Calculated properties

formula, symmetry, case, method, remark, result
MgO, -, "Hf-on-Mg substitution (Hf_Mg), charge +2, atom: Mg with 6 O at 2.04 to 2.17 Å, 3.1 Å from the defect", r2SCAN ΔSCF, "such values missed their lab check, which had only other elements; the frozen core may make Mg's shifts 10 to 20% too large", core-level Mg 2p binding-energy shift (relative to the perfect crystal) 0.90 eV; initial-state part of the Mg 2p shift (relative to the perfect crystal) 0.92 eV; final-state (screening) part of the Mg 2p shift (relative to the perfect crystal) -0.02 eV
B interstitial inside the layer of free-standing monolayer 2H-MoS2, -, -, dielectric-dependent range-separated hybrid r2SCAN, -, highest stable charge 1 e; lowest stable charge -1 e
dissociative attachment of an electron to an isolated GeF4(thf) molecule to give atomic fluorine and a GeF3(thf)⁻ anion made up of loosely bound fragments, -, thf: tetrahydrofuran, r2SCAN-D4//ωB97X-D3(BJ), not checked against measurements, thermochemical threshold energy at 0 K 1.78 eV
gas-phase dissociative ionization e⁻ + AlH2(tBu) → AlH2⁺ + tBu + 2 e⁻, -, -, ωB97M-V//ωB97X-D3(BJ), not checked against measurements, thermochemical threshold energy at 0 K 9.94 eV
AlN, -, Si interstitial defect (Si_i), DD-RSH-CAM, -, "distance from the Si atom to its nearest neighbour, N (charge +2) 1.77 Å; distance from the Si atom to its nearest neighbour, N (charge 0) 1.66 Å; distance from the Si atom to its nearest neighbour, N (charge -1) 1.71 Å; distance from the Si atom to its nearest neighbour, N (charge -2) 1.79 Å"
the gas-phase ion-pair formation e⁻ + InCl2(NMe2) → InCl2⁻ + NMe2⁺ + e⁻, -, -, CCSD(T)//ωB97X-D3(BJ), "not checked against measurements; a ground state's spin is unsure; the ion is taken intact, though it has a lower isomer", thermochemical threshold energy at 0 K 8.07 eV
"Ta(NtBu)(NEt2)3 adsorbed on hydroxylated monoclinic ZrO2(-111), with 4.5 bridging OH per nm²", -, "non-dissociative adsorption, θ = 0.56 nm⁻²", HSE06-D3//r2SCAN+rVV10, not checked against measurements, adsorption energy (negative if bound) -1.85 eV
PdBa2, No. 62, "crystal structure from r2SCAN, cell edges b, a, c in order of increasing length", r2SCAN + Boltzmann transport with a constant mean free path, this method missed its lab check; so anisotropic that a polycrystal's value can lie far from the mean, ordinary weak-field Hall coefficient at 295 K (negative if electron-like) (field along a) 8.29 ×10⁻¹⁰ m³/C; ordinary weak-field Hall coefficient at 295 K (negative if electron-like) (field along b) 7.93 ×10⁻¹⁰ m³/C; ordinary weak-field Hall coefficient at 295 K (negative if electron-like) (field along c) 2.71 ×10⁻¹⁰ m³/C; ordinary weak-field Hall coefficient at 295 K (negative if electron-like) (averaged over directions) 6.31 ×10⁻¹⁰ m³/C
the reaction C2H2* + O* → CHC* + OH* on Pt(111), -, -, rev-vdW-DF2, -, C-H distance in the transition state (breaking bond) 1.37 Å; H-O distance in the transition state (forming bond) 1.25 Å; magnitude of the transition state's imaginary frequency (rigid slab) 1437 cm-1; net Bader charge on the adsorbate in the transition state -0.67 e; zero-point correction to the forward barrier -0.15 eV
free-standing 2H-MoSe2 monolayer with an adsorbed Au atom, -, -, r2SCAN+rVV10, -, most stable charge with Fermi level in mid gap 0.00 e
the reaction OC(O)CC(O)CFO* → OC(O)CC(O)CO* + F* on Cu(111), -, -, rev-vdW-DF2, "this method missed its lab check; a lower path, on which other bonds change too, may exist", activation barrier from the adsorbed reactant 1.22 eV
clean 2×1-reconstructed Si(001) surface containing rebonded SB steps, -, "reaction H2O(g) → OH* + H* (dissociative adsorption) at two neighbouring rebonded atoms at a step's foot (bare Si and bare Si), A = 4.73 nm² per surface cell", HSE06-D3(BJ)//r2SCAN+rVV10, "not checked against measurements; the steps were kept buckled, though a level form with spins is lower in some methods", adsorption energy before reaction (negative if bound) -0.93 eV
reaction Ir(MeCp)(cod)* → Ir(cod)* + (MeCp)* on Ir(211), -, "cod: 1,5-cyclooctadiene", r2SCAN+rVV10//rev-vdW-DF2, this method puts whole depositions too far uphill, reaction energy (each species adsorbed separately) -1.69 eV
gas-phase dissociation SiH3CH2SiH2Me → CH3SiH2CH2SiH2 + H, -, "parent molecule: 1,3-disilabutane", B2GP-PLYP-D3(BJ)//ωB97X-D3(BJ), not checked against measurements, bond dissociation energy at 0 K 3.80 eV
4H-SiC, No. 186, "As-on-Si substitution complexed with a C self-interstitial (As_Si–C_i), 4H polytype, charge -1, on the Si site with 4 C at 1.89 to 1.90 Å, atom: C with 1 C at 1.46 Å, 1 As at 1.74 Å and 2 Si at 1.94 to 1.96 Å, part of the defect", r2SCAN ΔSCF, such values missed their lab check, core-level C 1s binding-energy shift (relative to the mean over C's sites in the perfect crystal) -1.38 eV; initial-state part of the C 1s shift (relative to the mean over C's sites in the perfect crystal) -1.10 eV; final-state (screening) part of the C 1s shift (relative to the mean over C's sites in the perfect crystal) -0.28 eV
gas-phase reaction cyclo[C(CH2CH3)(SiI3)CHCHCHCH] → cyclo[C(CHCH3)CHCHCHCH] + SiHI3, -, -, r2SCAN-D4//PBE0-D3(BJ), the same calculation in ωB97M-V missed its lab check on main-group barriers, activation enthalpy at 298 K (one step) 265.9 kJ/mol
Rh, No. 225, "unsupported (110) film with a thickness of 0.4 nm, made, number of atomic layers N = 3", RPBE on rescaled r2SCAN geometries, functionals differ widely on its moments, density of states at the Fermi level 2.14 states/(eV atom)
"Ge(100)-(2×1) with every dimer capped by one OH and one H, the OH groups aligned on one side of the row", -, "N atom (in C6H18HfN3; bonded to 2 C and Hf; one of 3 alike) of the adsorbed product of the step O-H* + Hf(NMe2)4 → O-Hf(NMe2)3* + HNMe2, adsorption density 0.78 nm⁻²", r2SCAN on r2SCAN+rVV10 geometries, the product may have lower forms, "Bader charge of N (ground state) -1.30 e; Bader charge of N (with the core hole, counting its charge) -1.20 e; adsorbate's gain of Bader electrons with the core hole (which overstates the charge transfer) 0.14; range of the initial-state N 1s shifts over the like atoms (highest less lowest) 0.18 eV"
reaction SiH4* → SiH3* + H* on Ni-terminated δ-Ni2Si(100) (axes b < a < c) precovered with 1.9 (EtCp) per nm², -, in-plane cell area 1.57 nm², RPBE//rev-vdW-DF2, it may split as it lands; the top lies below the separated reactants or products, activation barrier from the adsorbed reactant 0.05 eV
gas-phase reaction BH3 + H2S → BH2(SH) + H2, -, -, transition-state theory on PBE0-D3(BJ), not checked against measurements; the barrier from the reactants' complex may be much higher, log10 of the rate per molecule in s⁻¹ under 100 Pa of the co-reactant (200 °C) 4.7; log10 of the rate per molecule in s⁻¹ under 100 Pa of the co-reactant (300 °C) 4.5; log10 of the rate per molecule in s⁻¹ under 100 Pa of the co-reactant (400 °C) 4.3
CsCl-type OsAl(110) with one adsorbed O atom per cell, -, 102 Å² surface cell, r2SCAN + Boltzmann transport, this method missed its lab check on pure metals; the bare face reconstructs in this cell, "diffuseness 1 - p of electron scattering (share of drift momentum lost, 0 if specular) 0.681; added resistivity times thickness per surface of a thick film (averaged over current directions) 7.45 μΩ cm nm; added resistivity times thickness per surface of a thick film (current along [001]) 3.31 μΩ cm nm; added resistivity times thickness per surface of a thick film (current along [1-10]) 11.60 μΩ cm nm; diffuse-scattering cross-section per defect 10.4 Å²; rise in resistivity times thickness over the clean surface's, scaled to one defect per nm² 1.14 μΩ cm nm"
bulk rock-salt HfN, -, fully relaxed cell, r2SCAN+rVV10, not checked against measurements, lattice constant a 4.513 Å
polar Pca2₁ HfO2 containing Sm on 12.5% of cation sites together with compensating O-site vacancies on 3.12% of O sites, -, "zero pressure, one Hf28Sm4O62 SQS", HSE06 on r2SCAN+rVV10 geometries, not checked against measurements; 4f levels left out, theoretical band gap (counting any defect levels) 5.35 eV
isolated Xe⁰–Au⁰ atom pair, -, "lowest-lying state found, taken as positive with the positive pole at Au", scalar-relativistic r2SCAN, -, dipole moment (1.5 Å apart) -2.10 D; dipole moment (1.6 Å apart) -2.15 D; dipole moment (1.8 Å apart) -2.37 D; dipole moment (2 Å apart) -2.61 D; dipole moment (2.2 Å apart) -2.73 D; dipole moment (2.4 Å apart) -2.67 D
COOH* dissociation into CO* and OH* on Ni(111), -, -, RPBE//rev-vdW-DF2, not checked against measurements, reaction energy (each species adsorbed separately) -0.88 eV
In4Li5, No. 164, r2SCAN-relaxed structure, HSE06, -, "product ρλ of resistivity and mean free path (constant mean free path, along a) 24.6 ×10⁻¹⁶ Ω m²; product ρλ of resistivity and mean free path (constant mean free path, along c) 24.2 ×10⁻¹⁶ Ω m²; product ρλ of resistivity and mean free path (constant mean free path, from the conductivity's mean over directions) 24.5 ×10⁻¹⁶ Ω m²"
amorphous SiO2 surface with an OH density of 4.1 nm⁻², -, "reaction [C4H7O2]* + Mo(CO)6 → [C4H7O2]Mo(CO)5* + CO at a full inhibitor layer of butanoic acid (bound by nPrCOOH + OH* → C4H7O2* + H2O; 3.4 per nm²), surface cell area 1.45 nm², p = 10 Pa", transition-state theory on optB88-vdW//r2SCAN+rVV10, not checked against measurements; an unconfirmed saddle; one patch of a glass that a learned potential made; the separated products may be too high; the slab has a lower form; with estimated vibrations, "log10 of the net rate per site in s⁻¹, ignoring competing reactions (150 °C) -2.0; log10 of the net rate per site in s⁻¹, ignoring competing reactions (250 °C) -1.6; log10 of the net rate per site in s⁻¹, ignoring competing reactions (350 °C) -1.3"
gas-phase reaction BH2(iBu) → BH + isobutane, -, -, CCSD(T)//PBE0-D3(BJ), not checked against measurements, reaction enthalpy at 298 K 334.0 kJ/mol
gaseous Hf(MeCp)(NMe2)2, -, name: bis(dimethylamido)(methylcyclopentadienyl)hafnium, ωB97M-V//ωB97X-D3(BJ), not checked against measurements, vertical ionization energy 5.38 eV; adiabatic ionization energy 5.16 eV
a-In–Ga–Zn–O with cation ratio In:Ga:Zn = 2:1:1, -, "O atom (bonded to 4 In; 2.62 Å from the defect) at an O vacancy (charge +2; the missing O was bonded to 3 In and 1 Zn; nearest metals In at 2.2 Å, In at 2.6 Å, Zn at 2.7 Å, In at 2.7 Å and In at 3.3 Å)", LAK on r2SCAN geometries, such values missed their lab check; a learned potential made the glass; includes a lasting rearrangement of the glass, quadrupole coupling C_Q of ¹⁷O 2.82 MHz
"vacancy-compensated N-doped tetragonal HfO2 (P42/nmc), with N on 3.12% of anion sites and vacancies on 1.56% of O sites", -, "Hf32O61N2 cell, energetically most favorable orientation of this phase when held to the polar phase's (001) plane at +2% equibiaxial strain", LDA, "not checked against measurements; the tetragonal cell is distorted, and is tetragonal only on average", mean optical permittivity 5.20
gas-phase dissociative electron attachment e⁻ + AlMe2(SiH3) → AlMe(SiH3)⁻ + CH3, -, -, B2GP-PLYP-D3(BJ)//ωB97X-D3(BJ), not checked against measurements, thermochemical threshold energy at 0 K 2.11 eV